SCAN gives a neutral tellurium antisite on the cobalt site (Te_Co) in Co2Sc5Te (Fmmm) (32 atoms per supercell) a density of states within about 0.4 eV of the Fermi level of 0.845 states/eV per atom.

DFT-r2SCAN predicts that Ca substituting for Nb in A15 Nb3Si (Pm-3n) (1 in 24) has a density of states within about 0.4 eV of the Fermi level of 0.915 states/eV per atom.

DFT-PBEsol gives the (001) surface of Mn2Fe5 (P-1) (12.3 Å film) a work function of 4.03 eV.

DFT-PBEsol predicts that GeN4Si2 (Pm) has a volume of 11.1 Å³ per atom.

SOGGA predicts that a neutral Ni vacancy (next to 4 Ni and 8 Pt) in Pt4Ni3Ga (C2/m) (32-atom cell) has a density of states within about 0.4 eV of the Fermi level of 1.149 states/eV per atom, a spin polarisation near the Fermi level of -28.86 %, a net spin moment of the cell of 8.892 μB and a largest spin moment on one atom of 0.707 μB.

rev-vdW-DF2 predicts that the (11-20) facet of Se2SnTa (P63/mmc) (film thickness 8.5 Å) (remark: doubtful) has a density of states within about 0.2 eV of the Fermi level of 0.342 states/eV per atom.

PET-OMat-S (machine-learned potential) gives the (11-20) facet of CsS2Sc (R3m) (film thickness 9.6 Å) a surface energy of 0.31 J/m².

mBEEF gives BaIr (P63/mmc) (remark: doubtful) a density of states within about 0.4 eV of the Fermi level of 0.566 states/eV per atom.